{"compound": "bcc Mo symmetric tilt Σ9 (221)/[1-10] GB with Ag solute", "system": "one solute atom per 0.89 nm²", "method": "DFT (r2SCAN)", "remark": "this method missed its lab check", "segregation energy at the most stable site, relative to a substitutional site in bulk Mo (negative = favorable segregation) [eV]": -1.13}